Q: What does r2SCAN on HSE06 geometries give for a N<sub>O</sub> center in argutite (GeO<sub>2</sub>) (charge 0, spin 1/2, about C2v symmetry, nucleus: Ge with 6 O at 1.88 to 1.91 Å, 4.35 Å from the atom with the most spin)?
A: The nuclear quadrupole coupling constant C<sub>Q</sub> of ⁷³Ge is 12.8 MHz and the local spin population from Voronoi analysis is -0.001 electrons.